Computed values

## amorphous In-Ga-Zn-O (In:Ga:Zn = 1:3:2), O atom (bonded to 3 In and 1 Zn at 2.03 to 2.26 Å), defect-free, melt-quenched sample 2
r²SCAN with semicore states results
remark: such values missed their lab check; a learned potential made the glass
electric quadrupole coupling constant C_Q of the O-17 nucleus: -1.93 MHz

## gaseous MoOCl4, name: tetrachlorooxomolybdenum
ωB97M-V//ωB97X-D3(BJ) results
molybdenum 4d content of the orbital containing the added electron in the relaxed negative ion: 66 %
chlorine 3p content of the orbital containing the added electron in the relaxed negative ion: 31 %
r_rms of the extra electron's orbital in the relaxed anion: 1.7 Å

## free pair of neutral aluminum and barium atoms, lowest state found, E(AB) − E(A) − E(B)
scalar-relativistic LDA results
remark: not checked against measurements
interaction energy at a separation of 1.2 Å: 69.80 eV
interaction energy at a separation of 1.3 Å: 49.24 eV
interaction energy at a separation of 1.4 Å: 34.36 eV
interaction energy at a separation of 1.5 Å: 23.81 eV
interaction energy at a separation of 1.6 Å: 16.43 eV
interaction energy at a separation of 1.8 Å: 7.702 eV

## bilayer of α-In2Se3 (fourfold side up) on α-In2Se3 (fourfold side down) midway between AbBcA BaCcB and AbBcA CbAaC stacking, strain: +1% biaxial, stacking order: bottom → top, anions: uppercase
optB86b-vdW results
remark: not checked against measurements; sensitive to the choice of valence shells
total energy minus that of the AbBcA BaCcB-stacked structure: 25.78 meV per unit cell
vdW gap d_vdW (atomic plane to atomic plane): 3.041 Å

## Ta(NMe2)5 adsorbed on bare α-quartz SiO2(0001), closed by siloxane bridges, not dissociated, surface concentration 0.70E14 cm-2
r²SCAN+rVV10 results
sum of the net atomic Bader charges over the adsorbate: 0.02 e
ΔE_vac on adsorption: -0.13 eV

## an extra Au atom in amorphous Ti42Si8N50, relaxed from the largest voids, mean over sites
r2SCAN results
remark: this method missed its lab check; a learned potential made the glass; the glass settled further at some sites; single hops understate the barrier to diffusion
lowest single-hop migration barrier: 2.07 eV
solution energy at the transition state of the lowest-barrier hop (bulk Au reference): 2.55 eV

## monoclinic (P21/c) ZrO2 with Si on 12.5% of the cation sites, with the dopants filling adjacent cation planes in turn, normal to the polar phase's a axis, stress-free, Zr28Si4O64 cell
HSE06 results
remark: not checked against measurements
one third of the trace of the optical dielectric tensor: 4.37

## amorphous Al2O3 with 7.2 OH per nm², surface Al atom (bonded to 5 O; 1.4 Å below the surface's top heavy atom)
HSE06 ΔSCF on r²SCAN+rVV10 geometries results
remark: one small patch, and a learned potential made the glass; the surface is metastable, as it has a lower form; its calibration, in a metal, may not carry over
Al 2p3/2 core ionization energy (vacuum-level reference, calibrated using one measured peak): 79.37 eV

## double S vacancy on adjacent sites of one atomic plane in an isolated puckered SnS monolayer
rev-vdW-DF2 results
remark: the same atoms are lower as another defect; an unsure charge correction; such values missed their lab check
E(2+/0) - E_VBM: 0.47 eV
E_CBM - E(2+/0): 1.03 eV
(+2/0) transition level referenced to vacuum: -4.32 eV

## free pair of neutral argon and yttrium atoms, lowest state found, E(AB) − E(A) − E(B)
scalar-relativistic MP2 results
remark: not checked against measurements
interaction energy at a separation of 0.8 Å: 313.0 eV
interaction energy at a separation of 0.9 Å: 207.2 eV
interaction energy at a separation of 1 Å: 137.8 eV
interaction energy at a separation of 1.1 Å: 94.04 eV
interaction energy at a separation of 1.2 Å: 65.95 eV
interaction energy at a separation of 1.3 Å: 45.91 eV

## monoclinic ZrO2 [P21/c], substitutional cobalt impurity at the zirconium site (Co_{Zr}), N↑ − N↓ equivalent to 5 μB at q = 0 and 4 μB at q = -1
HSE06 results
remark: from an extrapolated curve; such barriers missed their lab check, and real ones can be far lower
classical electron trapping barrier from configuration-coordinate potential energy curves, defect charge 0 before capture: 2.20 eV
activation barrier for capture of an electron at charge 0, Marcus model: 2.15 eV

## a shorted capacitor of polar (Pca21) Hf0.5Zr0.5O2 (111) between Cr(111) electrodes, 6 cation planes thick, ordered alloy, bcc Cr strained to fit the film, abrupt single-domain model, polarization counted from cubic fluorite
r²SCAN+rVV10 results
remark: not checked against measurements
electrode ε2 (lower principal value, matched to film, tensile +): 3.3 %
major principal strain imposed on the electrode to fit the film (positive in tension): 6.0 %

## second transition state in the aqueous cleavage of the Si-N bond of Si(NHSiH3)2F-NHSiH3 (a cluster model of silicon nitride) by water, 3 further explicit waters, in pure water, associative path; at this point: 3 H transfers
ωB97M-V/SMD//B3LYP-D4 results
WBI(Si–N_leaving): 0.66
IAO atomic charge at the Si centre: 1.77 e
IAO atomic charge on the departing N atom: -1.16 e

## amorphous Si3N4 with 4.3 NH2 and 4.3 NH per nm², reaction N-H* + Zr(NMe2)4 → N-Zr(NMe2)3* + HNMe2 (Zr(NMe2)4 = tetrakis(dimethylamido)zirconium), 1.16 nm² cell
r²SCAN+rVV10 results
remark: includes a surface proton's move; its edge-sharing tetrahedra may be unusually reactive; one patch of a glass that a learned potential made; the slab has a lower form
interatomic distance across the newly formed Zr–N bond in the relaxed product: 2.34 Å

## zinc-blende AlP [F-43m], Ge on P's site, charge -1, no free-carrier scattering, 1e20 defects/cm³
HSE06 (partly with r²SCAN force constants) + T-matrix and Boltzmann transport results
remark: the same calculation in r2SCAN missed its lab check on dopants that give free carriers; the defect's scattering is probably a little low
average inverse phonon lifetime due to defects at 1 THz: 0.11 ns⁻¹
average inverse phonon lifetime due to defects at 1.5 THz: 0.78 ns⁻¹
average inverse phonon lifetime due to defects at 2 THz: 4.3 ns⁻¹
average inverse phonon lifetime due to defects at 3 THz: 150 ns⁻¹
average inverse phonon lifetime due to defects at 4 THz: 84 ns⁻¹
average inverse phonon lifetime due to defects at 6 THz: 66 ns⁻¹

## a-InGaZnO4 at a low density of 5.24 g/cm³, In atom (bonded to 5 O; to 6 O without the defect; 3.78 Å from the defect) at an O vacancy (charge +2; the missing O was bonded to 2 In and 1 Zn; nearest metals In at 2.0 Å, In at 2.1 Å, Zn at 2.3 Å, Ga at 3.1 Å and Zn at 3.2 Å)
LAK on r²SCAN geometries results
remark: such values missed their lab check, which had only other elements; a learned potential made the glass; includes a lasting rearrangement of the glass
¹¹⁵In quadrupolar coupling constant C_Q: -145 MHz